Q: What does DD-r2SCANH with spin-orbit coupling give for Zn3TiGe2O9 (space group P-3)?
A: The computed bandgap is 5.23 eV.

Q: What does hybrid DFT (HSE06) give for cesium beryllium niobium selenide (CsBeNbSe4) (space group I-4, No. 82)?
A: The computed bandgap is 2.35 eV.

Q: What does hybrid DFT (HSE06) give for In2SiO5 (space group Pnnm, No. 58)?
A: The computed bandgap is 3.88 eV.

Q: What does r2SCAN+rVV10 give for Ru2AsP (space group P21/m)?
A: The computed bandgap is 0.00 eV.